First-principles data

Within GGA-PBEsol, Ge<sub>2</sub>N<sub>2</sub>O [Cmc2<sub>1</sub>, #36] (lattice fixed to that of Ti<sub>2</sub>N<sub>2</sub>O) is found to have a ⟨d<sub>NN</sub>⟩ of 1.846 Å and an average distance from the Ge site to its 4 nearest neighbors of 1.877 Å.
Mo4Se3Te5 [P3m1] (+1.12% shear strain between [1-100] and [0001]) was studied in rev-vdW-DF2, where its ⟨d<sub>NN</sub>⟩ equals 2.640 Å, its shortest Se–X distance (X in the first shell) equals 2.560 Å and its distance from Se to its farthest first-shell neighbor equals 2.563 Å.
Within GGA-PBEsol, an atomically thin sheet of scandium(III) chloride is found to have a ⟨d<sub>NN</sub>⟩ of 2.477 Å, a thickness excluding van der Waals radii of 2.837 Å, a unit cell dimension a of 6.355 Å and an average distance from the Sc site to its 6 nearest neighbors of 2.477 Å.
GaScLaN3 [#107] (on the lattice of YScGaN3) was studied in GGA-PBEsol, where its ⟨d<sub>NN</sub>⟩ equals 2.046 Å and its average distance from the La site to its 6 nearest neighbors equals 2.378 Å.
Within rev-vdW-DF2, ordered W<sub>0.25</sub>Mo<sub>0.75</sub>Te<sub>2</sub> [Imm2, #44] (-2.25% strain along [100], no Poisson relaxation) is found to have a ⟨d<sub>NN</sub>⟩ of 2.721 Å, a shortest Mo–X distance (X in the first shell) of 2.719 Å and a distance from Mo to its farthest first-shell neighbor of 2.737 Å.
In<sub>2</sub>AlScO<sub>6</sub> [R3, #146] (+2.4% biaxial strain in (10-10), no Poisson relaxation) was studied in r²SCAN, where its ⟨d<sub>NN</sub>⟩ equals 2.014 Å, its shortest Sc–X distance (X in the first shell) equals 2.067 Å and its distance from Sc to its farthest first-shell neighbor equals 2.277 Å.
An atomically thin sheet of tungsten disulphide was studied in GGA-PBE, where its ⟨d<sub>NN</sub>⟩ equals 2.420 Å, its thickness excluding van der Waals radii equals 3.143 Å, its unit cell dimension a equals 3.187 Å and its average distance from the S site to its 3 nearest neighbors equals 2.420 Å.
BaCaTi2O6 [Fm-3m] (+1.5% biaxial strain in the (111) plane, other dimensions held) was studied in r²SCAN, where its ⟨d<sub>NN</sub>⟩ equals 2.145 Å, its shortest O–X distance (X in the first shell) equals 1.984 Å and its distance from O to its farthest first-shell neighbor equals 1.984 Å.
Co2HfSi2 [I4/mmm] (+2.4% biaxial strain in the (001) plane, other dimensions held) was studied in GGA-PBEsol, where its ⟨d<sub>NN</sub>⟩ equals 2.377 Å, its shortest Hf–X distance (X in the first shell) equals 2.917 Å and its distance from Hf to its farthest first-shell neighbor equals 3.039 Å.
ordered InP<sub>0.5</sub>As<sub>0.5</sub> [R3m, #160] (+2.4% biaxial strain in (0001), no Poisson relaxation) was studied in GGA-PBE, where its ⟨d<sub>NN</sub>⟩ equals 2.643 Å, its shortest In–X distance (X in the first shell) equals 2.607 Å and its distance from In to its farthest first-shell neighbor equals 2.700 Å.
Within r2SCAN+D3(BJ), Mo2SSe3 [P3m1] (+2% biaxial strain in the (0001) plane, other dimensions held) is found to have a ⟨d<sub>NN</sub>⟩ of 2.502 Å, a shortest S–X distance (X in the first shell) of 2.434 Å and a distance from S to its farthest first-shell neighbor of 2.434 Å.
Within GGA-PBE, ScTaO4 [P21] (on the lattice of YTaO4) is found to have a ⟨d<sub>NN</sub>⟩ of 2.036 Å and an average distance from the Sc site to its 7 nearest neighbors of 2.260 Å.
Within GGA-PBEsol, germanium(IV) nitride [P31c, #159] (+3.6% strain along [0001], no Poisson relaxation) is found to have a ⟨d<sub>NN</sub>⟩ of 1.852 Å, a shortest Ge–X distance (X in the first shell) of 1.843 Å and a distance from Ge to its farthest first-shell neighbor of 1.880 Å.
VNbTi<sub>2</sub>Si<sub>8</sub> [C222, #21] (+4.5% shear deformation between [010] and [100]) was studied in GGA-PBEsol, where its ⟨d<sub>NN</sub>⟩ equals 2.495 Å, its shortest Ti–X distance (X in the first shell) equals 2.520 Å and its distance from Ti to its farthest first-shell neighbor equals 2.781 Å.
Within PBE+D3(BJ), SnSSe [P3m1, #156] (lattice fixed to that of ZrSSe) is found to have a ⟨d<sub>NN</sub>⟩ of 2.622 Å and an average distance from the Sn site to its 6 nearest neighbors of 2.637 Å.
Within GGA-PBEsol, Ni<sub>5</sub>Co<sub>4</sub>Fe<sub>3</sub> [Pmm2, #25] (+1.8% shear deformation between [001] and [010]) is found to have a ⟨d<sub>NN</sub>⟩ of 2.435 Å, a shortest Fe–X distance (X in the first shell) of 2.423 Å and a distance from Fe to its farthest first-shell neighbor of 2.500 Å.
ordered ZnS<sub>0.5</sub>Se<sub>0.5</sub> [P3m1, #156] (+1.5% strain along [11-20], no Poisson relaxation) was studied in GGA-PBE, where its ⟨d<sub>NN</sub>⟩ equals 2.400 Å, its shortest Zn–X distance (X in the first shell) equals 2.368 Å and its distance from Zn to its farthest first-shell neighbor equals 2.497 Å.
Within GGA-PBE, AlGa<sub>3</sub>Sb<sub>3</sub>As [Amm2, #38] (+2.4% biaxial strain in (001), no Poisson relaxation) is found to have a ⟨d<sub>NN</sub>⟩ of 2.638 Å, a shortest Sb–X distance (X in the first shell) of 2.680 Å and a distance from Sb to its farthest first-shell neighbor of 2.753 Å.
cubic Laves phase PbAu<sub>2</sub> (+2% biaxial strain in (001), no Poisson relaxation) was studied in GGA-PBEsol, where its ⟨d<sub>NN</sub>⟩ equals 2.996 Å, its shortest Au–X distance (X in the first shell) equals 2.839 Å and its distance from Au to its farthest first-shell neighbor equals 2.867 Å.
Within GGA-PBE, HgAsSe<sub>2</sub> [R-3m, #166] (lattice fixed to that of HgSbSe<sub>2</sub>) is found to have a ⟨d<sub>NN</sub>⟩ of 2.913 Å and an average distance from the As site to its 6 nearest neighbors of 2.834 Å.
Within GGA-PBE, an atomically thin sheet of Ge<sub>2</sub>PtS<sub>3</sub>Se<sub>3</sub> (ε<sub>biax</sub> = +2% in plane) is found to have a ⟨d<sub>NN</sub>⟩ of 2.466 Å, a thickness excluding van der Waals radii of 3.035 Å, a shortest Ge–X distance (X in the first shell) of 2.432 Å and a distance from Ge to its farthest first-shell neighbor of 2.601 Å.
GaScS<sub>3</sub> [R3c, #161] (lattice fixed to that of InGaS<sub>3</sub>) was studied in GGA-PBE, where its ⟨d<sub>NN</sub>⟩ equals 2.438 Å and its average distance from the Sc site to its 6 nearest neighbors equals 2.590 Å.
R-niobia [C2/m, #12] (+1.5% strain along [010], no Poisson relaxation) was studied in GGA-PBEsol, where its ⟨d<sub>NN</sub>⟩ equals 1.868 Å, its shortest Nb–X distance (X in the first shell) equals 1.788 Å and its distance from Nb to its farthest first-shell neighbor equals 2.184 Å.
Within GGA-PBEsol, ordered Sn<sub>0.5</sub>Ge<sub>2.5</sub>N<sub>4</sub> [Pm, #6] (+2.4% biaxial strain in (001), no Poisson relaxation) is found to have a ⟨d<sub>NN</sub>⟩ of 1.871 Å, a shortest N–X distance (X in the first shell) of 1.819 Å and a distance from N to its farthest first-shell neighbor of 2.044 Å.
A sheet of MoCl3 (+2.4% biaxial strain in its plane) was studied in GGA-PBEsol, where its ⟨d<sub>NN</sub>⟩ equals 2.388 Å, its thickness excluding van der Waals radii equals 3.352 Å, its shortest Mo–X distance (X in the first shell) equals 2.356 Å and its distance from Mo to its farthest first-shell neighbor equals 2.595 Å.
Within GGA-PBEsol, Ti<sub>4</sub>ZrHfN<sub>6</sub> [C2, #5] (+2.25% shear deformation between [001] and [010]) is found to have a ⟨d<sub>NN</sub>⟩ of 2.115 Å, a shortest N–X distance (X in the first shell) of 2.079 Å and a distance from N to its farthest first-shell neighbor of 2.241 Å.
HfVGe2 [R-3m] (on the lattice of HfTiGe2) was studied in GGA-PBE, where its ⟨d<sub>NN</sub>⟩ equals 2.618 Å and its average distance from the V site to its 6 nearest neighbors equals 2.576 Å.
zinc-blende gallium(III) phosphide [F-43m, #216] (-3% biaxial strain in (001), no Poisson relaxation) was studied in GGA-PBE, where its ⟨d<sub>NN</sub>⟩ equals 2.336 Å, its shortest P–X distance (X in the first shell) equals 2.336 Å and its distance from P to its farthest first-shell neighbor equals 2.336 Å.
An atomically thin sheet of arsenic was studied in GGA-PBE, where its ⟨d<sub>NN</sub>⟩ equals 2.494 Å, its thickness excluding van der Waals radii equals 2.400 Å, its unit cell dimension a equals 3.684 Å, its cell parameter along the b axis equals 4.761 Å and its average distance from the As site to its 3 nearest neighbors equals 2.503 Å.
Hg<sub>2</sub>Cd<sub>2</sub>SeTe<sub>3</sub> [Cm, #8] (+3.38% shear deformation between [100] and [010]) was studied in GGA-PBE, where its ⟨d<sub>NN</sub>⟩ equals 2.791 Å, its shortest Hg–X distance (X in the first shell) equals 2.770 Å and its distance from Hg to its farthest first-shell neighbor equals 2.870 Å.
Within r²SCAN, an atomically thin sheet of Sn<sub>2</sub>ZrS<sub>3</sub>Se<sub>3</sub> is found to have a ⟨d<sub>NN</sub>⟩ of 2.593 Å, a thickness excluding van der Waals radii of 2.993 Å, a unit cell dimension a of 6.533 Å and an average distance from the Zr site to its 3 nearest neighbors of 2.524 Å.
Within GGA-PBEsol, Ti2InC [P63/mmc] (+2.25% uniaxial strain along [11-20], other dimensions held) is found to have a ⟨d<sub>NN</sub>⟩ of 2.333 Å, a shortest Ti–X distance (X in the first shell) of 2.106 Å and a distance from Ti to its farthest first-shell neighbor of 2.129 Å.